First-principles data

formula; space group; theory; magnetic moment [μB per atom]
orthorhombic Mo3Pd13; Amm2; DFT (r2SCAN); 0.0
trigonal Ca2CuIn3; P3m1; DFT (r2SCAN); 0.0
zircon-type YAsO4; I41/amd; hybrid DFT (HSE06); 0.0
tetragonal Cu2ZnSiTe4; I-42m; HSE06+D3; 0.0
β′-AgZn; Pm-3m; DFT (r2SCAN); 0.0
monoclinic Ni4Au2Si7; C2/m; DFT (r2SCAN); 0.0
C14 TiMn2; -; DFT (r2SCAN); 0.0
monoclinic Ti4NbC4; C2/m; DFT (r2SCAN); 0.0
rhombohedral In2Hf5N3; R-3m; DFT (r2SCAN); 0.0
tetragonal Pt5TlAs; P4/mmm; DFT (PBEsol); 0.0
trirutile LiNbWO6; -; r2SCANh; 0.0
tetragonal PtCd8Zn7Si16P32; I-4; DFT (r2SCAN); 0.0
monoclinic CuPtTe4; P2/m; DFT (r2SCAN); 0.0
ZrSb; P63/mmc; r2SCAN+rVV10; 0.0
orthorhombic Ca3Ni3Zn; Cmcm; r2SCAN+rVV10; 0.0
full-Heusler Mn2VSi; -; DFT (r2SCAN); 0.2